Computed values

formula & system & method & remark & result \\
\hline
bimolecular gas-phase exchange YCl3 + Si2H6 → YHCl2 + SiH3SiH2Cl & - & CCSD(T)//ωB97X-D3(BJ) & not checked against measurements & enthalpy change from reactants to products at 298 K 150.6 kJ/mol \\
gas-phase reaction Sr(Me-amd)2 + H2O → Sr(OH)(Me-amd) + HMe-amd & Me-amd: N,N'-dimethylacetamidinato & CCSD(T)//PBE0-D3(BJ) & not checked against measurements & reaction enthalpy change, ΔH_rxn (298 K) 43.1 kJ/mol \\
bimolecular gas-phase exchange SnCl2 + Zn(C2H5)2 → Sn(C2H5)Cl + Zn(C2H5)Cl & - & ωB97M-V//ωB97X-D3(BJ) & not checked against measurements & enthalpy change from reactants to products at 298 K -9.4 kJ/mol; reaction Gibbs energy Δ_rG at 100 °C and 1 bar -11.0 kJ/mol; reaction Gibbs energy Δ_rG at 200 °C and 1 bar -11.5 kJ/mol; reaction Gibbs energy Δ_rG at 300 °C and 1 bar -12.0 kJ/mol; reaction Gibbs energy Δ_rG at 400 °C and 1 bar -12.6 kJ/mol \\
gas-phase reaction WO2Cl2 + H2 → WO2HCl + HCl & - & PBE0-D3(BJ) & not checked against measurements & reaction enthalpy change, ΔH_rxn (298 K) 115.6 kJ/mol; reaction entropy change at 298 K, 1 bar 34 J/(mol K) \\
gas-phase reaction RhO2 → RhO + O & - & r2SCAN+rVV10//PBE0-D3(BJ) & not checked against measurements & molar enthalpy of reaction at 298 K 453.9 kJ/mol \\
the gas-phase reaction Fe(dmap)3 + H2O → Fe(OH)(dmap)2 + Hdmap & dmap: 1-dimethylamino-2-propoxo & ωB97M-V//PBE0-D3(BJ) & not checked against measurements & reaction enthalpy change, ΔH_rxn (298 K) 11.4 kJ/mol; reaction free energy at 298 K and 1 bar -5 kJ/mol; reaction free energy at 500 K and 1 bar -18 kJ/mol; reaction free energy at 700 K and 1 bar -32 kJ/mol \\
the gas-phase reaction Bi(OiPr)3 + NH3 → Bi(NH2)(OiPr)2 + iPrOH & - & ωB97M-V//PBE0-D3(BJ) & not checked against measurements & reaction enthalpy change, ΔH_rxn (298 K) 39.8 kJ/mol; reaction free energy at 298 K and 1 bar 24 kJ/mol; reaction free energy at 500 K and 1 bar 11 kJ/mol; reaction free energy at 700 K and 1 bar -3 kJ/mol \\
gas-phase reaction of Ni(CO)3 with SiH4 giving the oxidative-addition product NiH(SiH3)(CO)3 & - & ωB97M-V//ωB97X-D3(BJ) & this method missed its lab check on transition metals' reaction enthalpies; a species has a lower, rearranged form & enthalpy change from reactants to products at 298 K 26.1 kJ/mol; reaction Gibbs energy Δ_rG at 100 °C and 1 bar 80.0 kJ/mol; reaction Gibbs energy Δ_rG at 200 °C and 1 bar 94.7 kJ/mol; reaction Gibbs energy Δ_rG at 300 °C and 1 bar 109.3 kJ/mol; reaction Gibbs energy Δ_rG at 400 °C and 1 bar 123.6 kJ/mol \\
gas-phase reaction CH3C(CH3)NC(CH3)O → CH3C(CH3)NCO + CH3 & - & rev-vdW-DF2//PBE0-D3(BJ) & - & molar enthalpy of reaction at 298 K 288.6 kJ/mol \\
gas-phase reaction Sc(Me-amd)3 → Sc(CH3NC(CH3)NCH2)(Me-amd)2 + H & Me-amd: N,N'-dimethylacetamidinate & ωB97M-V//PBE0-D3(BJ) & not checked against measurements & molar enthalpy of reaction at 298 K 356.8 kJ/mol \\
gas-phase reaction Nb(NtBu)(OiPr)3 → Nb(NtBu)(OH)(OiPr)2 + propene & - & ωB97M-V//PBE0-D3(BJ) & not checked against measurements & reaction enthalpy change, ΔH_rxn (298 K) 77.1 kJ/mol; reaction free energy at 298 K and 1 bar 14 kJ/mol; reaction free energy at 500 K and 1 bar -30 kJ/mol; reaction free energy at 700 K and 1 bar -75 kJ/mol \\
gas-phase reaction SiH3(nPr) → SiH2 + C3H8 & - & ωB97M-V//PBE0-D3(BJ) & - & reaction enthalpy change, ΔH_rxn (298 K) 217.8 kJ/mol; reaction free energy at 298 K and 1 bar 174 kJ/mol; reaction free energy at 500 K and 1 bar 143 kJ/mol; reaction free energy at 700 K and 1 bar 114 kJ/mol \\
gas-phase reaction La(NHMe)3 → LaH(NHMe)2 + HN=CH2 & - & ωB97M(2)//PBE0-D3(BJ) & not checked against measurements & reaction enthalpy change, ΔH_rxn (298 K) 203.2 kJ/mol \\
gas-phase reaction SiCl(CH3)3 → C2H6 + SiClCH3 & - & RPBE//PBE0-D3(BJ) & not checked against measurements & molar enthalpy of reaction at 298 K 209.2 kJ/mol \\
gas-phase reaction AlFI2 → AlF + I2 & - & r2SCAN+rVV10//PBE0-D3(BJ) & not checked against measurements & molar enthalpy of reaction at 298 K 348.8 kJ/mol \\
gas-phase abstraction from IrF6 by CH3 to form IrF5 and CH3F & - & ωB97M-V//ωB97X-D3(BJ) & this method missed its lab check on transition metals' reaction enthalpies; a ground state's spin is unsure; strong spin-orbit coupling is left out & enthalpy change from reactants to products at 298 K -161.7 kJ/mol; reaction Gibbs energy Δ_rG at 100 °C and 1 bar -176.8 kJ/mol; reaction Gibbs energy Δ_rG at 200 °C and 1 bar -180.0 kJ/mol; reaction Gibbs energy Δ_rG at 300 °C and 1 bar -182.8 kJ/mol; reaction Gibbs energy Δ_rG at 400 °C and 1 bar -185.3 kJ/mol \\
gas-phase reaction of PtCl2(CO)2 with SiH2Cl2 giving the oxidative-addition product PtH(SiHCl2)Cl2(CO)2 & - & CCSD(T)//ωB97X-D3(BJ) & the same calculation in ωB97M-V missed its lab check on transition metals' reaction enthalpies & enthalpy change from reactants to products at 298 K 11.8 kJ/mol \\
gas-phase reaction Pt(CH3)3Cp → Pt(CH3)Cp + C2H6 & - & r2SCAN+rVV10//PBE0-D3(BJ) & not checked against measurements; a ground state's spin is unsure & molar enthalpy of reaction at 298 K 103.5 kJ/mol \\
the gas-phase reaction AlH2(dmap) → AlH(CH3N(CH2)CH2CH(CH3)O) + H2 & dmap: 1-dimethylamino-2-propoxide & CCSD(T)//PBE0-D3(BJ) & the same calculation in ωB97M-V missed its lab check & molar enthalpy of reaction at 298 K 119.3 kJ/mol \\
gas-phase formation of SiHCl2OCHO and HCl from SiHCl3 and HCOOH by protonolysis & - & ωB97M-V//ωB97X-D3(BJ) & - & enthalpy change from reactants to products at 298 K 2.3 kJ/mol; reaction Gibbs energy Δ_rG at 100 °C and 1 bar 6.1 kJ/mol; reaction Gibbs energy Δ_rG at 200 °C and 1 bar 7.2 kJ/mol; reaction Gibbs energy Δ_rG at 300 °C and 1 bar 8.3 kJ/mol; reaction Gibbs energy Δ_rG at 400 °C and 1 bar 9.3 kJ/mol \\
gas-phase reaction Al(iPr)3 → AlH(iPr)2 + propene & - & ωB97M-V//PBE0-D3(BJ) & not checked against measurements & reaction enthalpy change, ΔH_rxn (298 K) 100.8 kJ/mol; reaction free energy at 298 K and 1 bar 48 kJ/mol; reaction free energy at 500 K and 1 bar 11 kJ/mol; reaction free energy at 700 K and 1 bar -27 kJ/mol \\
gas-phase reaction La(OiPr)3 + H2O → La(OH)(OiPr)2 + iPrOH & - & CCSD(T)//PBE0-D3(BJ) & not checked against measurements & reaction enthalpy change, ΔH_rxn (298 K) 11.8 kJ/mol \\
bimolecular gas-phase exchange BCl3 + AlH(CH3)2 → BHCl2 + Al(CH3)2Cl & - & CCSD(T)//ωB97X-D3(BJ) & not checked against measurements & enthalpy change from reactants to products at 298 K -101.9 kJ/mol \\
gas-phase reaction SiCl3(CH2CH2CH3) + SiH3OH → SiCl2(OSiH3)(CH2CH2CH3) + HCl & second reactant: a molecular model of a lone silanol, in its smallest model; surface modeled: silica & PW6B95-D3(BJ)//ωB97X-D3(BJ) & not checked against measurements & enthalpy change from reactants to products at 298 K -33.9 kJ/mol \\